DFT results

Crystal	Space group	Case	Theory	Remark	Result
magnesium indium oxide (MgIn5O8)	F-43m	-	DFT (r2SCAN)	-	atomic volume 13.6 Å^3/atom
YTiNbIr2 intermetallic	I-4m2	(100) facet, film 4.3 angstroms in thickness	MS-PBEl	-	calculated band gap Eg 0.00 eV
hafnium titanium sulfide (Hf4TiS10)	P-3m1	Sb atom occupying a Ti lattice site, on 1 of 4 sublattice sites	r2SCAN+D3(BJ)	-	ΔE_sub 3.67 eV
Ag6ZnSn2	Immm	(110) surface, 11.4 Å film	TM	-	electronic density of states near the Fermi level (within about 0.2 eV) 0.365 states/eV per atom
Hf4 Se5 Te3	P3m1	P atom occupying a Se lattice site (site 3 of 5), on 1 of 15 sublattice sites	rev-vdW-DF2	doubtful: the average over energy may be far from the value at the Fermi level itself, and can even change the other way	electronic density of states near the Fermi level (within about 0.4 eV) 0.218 states/eV per atom
Ti4Fe3Pd	P4/mmm	-	DFT (r2SCAN)	doubtful	net magnetic moment μ 0.14 μB per atom
copper phosphide (Cu2P)	Fm-3m	(111) facet, film 15.6 angstroms in thickness	r2SCAN+D3(BJ)	-	electronic density of states near the Fermi level (within about 0.2 eV) 0.420 states/eV per atom
lead oxide (Pb2O3)	Pnma	-	HISS	-	calculated smallest direct gap 1.574 eV
platinum nickel silicide (Pt2Ni12Si7)	P-6	-	DFT (r2SCAN)	-	electronic density of states near the Fermi level (within about 0.4 eV) 0.411 states/eV per atom
palladium hafnium germanide (Pd6HfGe4)	P-6m2	-	HISS	-	atomic volume 15.6 Å^3/atom
Nb2WMoSe8	P-6m2	neutral W-on-Se antisite (site 3 of 4), 36-atom cell	r2SCAN+D3(BJ)	-	electronic density of states near the Fermi level (within about 0.4 eV) 0.318 states/eV per atom
Ge4 O9 Pb1	C2	-	DFT (LDA)	-	calculated largest eigenvalue gap in the neighborhood of the Fermi level 3.745 eV; calculated energy separation between the highest filled and lowest empty states 3.745 eV
zinc mercury telluride (ZnHgTe2)	Cm	-	Stillinger-Weber (force field)	-	atomic volume 30.9 Å^3/atom
Pd5Sn intermetallic	R32	-	PET-MAD-S 1.6 (machine-learned potential)	-	second-order elastic constant C44 28.32 GPa; Poisson's ratio (Hill) 0.382; longitudinal sound speed in the polycrystalline material 4.199 km/s; aggregate shear-wave velocity VS 1.836 km/s; Debye temperature ΘD from the average sound velocity 246.2 K
YNi3Cu9 intermetallic	P-1	-	BEEF-vdW	-	electronic density of states near the Fermi level (within about 0.4 eV) 0.510 states/eV per atom
BaMg2FeH8	P-3m1	(10-10) surface, 3.9 Å film	DFT (LDA)	-	surface energy σ 0.63 J m-2